First-principles data

1. rhombohedral ordered Cd₀.₄Hg₀.₂Zn₀.₄S [R3m], point defect Cu(Zn) (site 2 of 2), 1 in 8: r²SCAN net spin moment of the cell 0.989 μB, largest spin moment on one atom 0.384 μB
2. tetragonal ordered Hf₀.₅Zr₀.₅N [P4/mmm]: r²SCAN bulk modulus 277 GPa
3. (11-20) WC-type NbN surface [P-6m2], 5.9 Å film: DFT-LDA density of states within about 0.2 eV of the Fermi level 0.651 states/eV per atom
4. hexagonal close-packed Y: rev-vdW-DF2 density of states within about 0.2 eV of the Fermi level 1.951 states/eV per atom, mean Fermi velocity 2.578 10⁵ m/s
5. rhombohedral ScIn₃O₆ [R3]: GGA-PBE lattice constant a 5.523 Å, lattice constant c 14.71 Å
6. (10-10) hexagonal ordered ZnS₀.₅Se₀.₅ surface [P6₃mc], 3.4 Å film: GGA-PBE surface energy 0.24 J/m²
7. (11-20) trigonal CuSi₂P₃ surface [P3m1], 3.7 Å film: PBE+D4 electron affinity 4.65 eV
8. W4Se7Te [P3m1], I substituting for Se (site 2 of 7), 1 in 28: PBE+D3(BJ) lattice constant a 3.311 Å, lattice constant c 25.96 Å, mean distance from the doped site to its 3 nearest neighbours 2.773 Å, change in volume per atom 0.801 %
9. (0 1 0) orthorhombic Sr₃As₄ surface [Fdd2], 13.3 Å film: r²SCAN mean distance to the nearest neighbour 2.770 Å, distance between the film's outermost nuclei 11.83 Å, shortest distance between two atoms 2.469 Å
10. (0 1 0) orthorhombic Ni₂CuAl₃ surface [Cmmm], 18.4 Å film: GGA-PBE (remark: doubtful: it includes the strain energy of another functional's geometry) surface energy 1.43 J/m²
11. 2H-CuAlO₂: SevenNet-l3i5 (machine-learned potential) energy of formation -2.08 eV per atom
12. trigonal Mg₃Li₂Au [P-3m1]: GGA-PBE density of states within about 0.2 eV of the Fermi level 0.337 states/eV per atom
13. ZrTe₅, neutral point defect Va(Te) (next to 1 Te and 2 Zr) in a sheet, 36-atom cell: HSE06@PBE (remark: doubtful: the k-points may have missed a band edge, or a crossing of bands) theoretical gap between filled and empty levels 0.159 eV
14. orthorhombic AgGaOS [Pmm2]: DFT-LDA (remark: doubtful: it includes the strain energy of another functional's geometry) energy of formation -0.84 eV per atom
15. (1 1 0) orthorhombic CrVO₄ surface, 9.3 Å film: GGA-PBE surface energy 1.32 J/m²
16. rhombohedral Li₇AgAuN₃ [R3m]: PET-MAD-S 1.6 (machine-learned potential) highest zone-centre vibration of the computed cell 746.6 cm⁻¹
17. wurtzite ZnSe [P63mc], (11-20) surface, 6.0 Å film: HSE06@PBE ionization potential 6.58 eV [experiment: ZnSe (F-43m): ionisation energy 6.7 eV (approximate value)]
18. monoclinic GeC₃O₈ [C2], point defect B(C) (site 2 of 2), 1 in 6: GGA-PBEsol lattice constant a 6.016 Å, lattice constant b 5.982 Å, lattice constant c 6.083 Å, mean distance from the doped site to its 4 nearest neighbours 1.474 Å, change in volume per atom 2.732 %
19. 1T-HfSe₂, two-dimensional crystal, 3 layers: r2SCAN+rVV10 ionization potential 5.89 eV
20. trigonal GeSi₈C₃ [P3m1], point defect B(C) (site 3 of 3), 1 in 9: revPBE+D3(BJ) density of states within about 0.4 eV of the Fermi level 0.155 states/eV per atom
21. NbCo6Ge6 [P6/mmm]: PET-OMat-S (machine-learned potential) volume 13.1 Å³ per atom
22. triclinic ordered BaSe₁.₅S₀.₅ [P1]: GGA-PBE mean distance from Se to its nearest neighbour 2.401 Å
23. (0 0 1) B20 NiSi surface [P2₁3], 11.2 Å film: GGA-PBEsol work function 4.77 eV [experiment: NiSi (Pnma): work function 4.82 eV]
24. rhombohedral ordered GaP₀.₄As₀.₄Sb₀.₂ [R3m]: PET-MAD-S 1.6+D3(BJ) (machine-learned potential) (remark: without LO-TO splitting) top optical phonon 377 cm⁻¹